Calculated properties

When a C atom (bonded to 2 N, and to Al of the surface) of intact adsorbed 1,3-dimethylimidazol-2-ylidene on amorphous Al2O3 bearing 7.2 OH groups per square nanometer (coverage 0.90 per nm²) is calculated with r²SCAN+rVV10 (remark: one small patch, and a learned potential made the glass; the surface is metastable, as it has a lower form), the bond length d(C-N) is 1.36 Å, the length of the C-Al bond to the substrate is 2.09 Å and the vertical distance above the highest heavy atom of the adsorbate-free surface is 0.3 Å.

We ran PBEsol at r²SCAN's lattice on a C interstitial in AlN (charge +2, C3v symmetry) and found that its d(C–N) at the defect is 1.198 Å.

We ran RPBE at r²SCAN's lattice on B on Si's site next to C on N's site in beta-Si3N4 (space group P63/m) (charge +2, C1 symmetry) and found that its d(C–N) at the defect is 1.358 Å and its average distance between the defect B atom and 3 neighboring N atoms is 1.484 Å.